Calculated properties

| Formula | Space group | System | Method | Remark | Result |
|---|---|---|---|---|---|
| amorphous In-Zn-O with In:Zn = 5:1 | - | O atom (bonded to 3 In and 1 Zn; 2.91 Å from the defect) at an O vacancy holding one H (charge -1; as H on metal; the missing O was bonded to 3 In; nearest metals In at 1.7 Å, In at 2.0 Å, In at 2.3 Å, In at 2.9 Å and Zn at 3.4 Å) | LAK on r²SCAN geometries | such values missed their lab check; a learned potential made the glass; the structure isn't a minimum in HSE06; it may ionize in a larger cell; metals trap two of the electrons, and in HSE06 such forms are almost never as stable as charge +1 | ¹⁷O QCC (C_Q) 2.72 MHz |
| alpha-quartz SiO₂ | P3₂21, #154 | Tc_Si defect, charge +1, spin 1, about C2 symmetry, nucleus: O with 1 Si at 1.67 Å and 1 Tc at 1.80 Å, 1.8 Å from the atom with the most spin, mean of 2 alike | PBEsol on HSE06 geometries | - | ¹⁷O hyperfine coupling (A_xx + A_yy + A_zz)/3 -4.21 MHz; anisotropic part b of the ¹⁷O hyperfine interaction (A∥ = a_iso + 2b) 6.98 MHz; ¹⁷O quadrupole coupling constant -4.97 MHz; spin density integrated over the atom's Voronoi cell 0.170 electrons |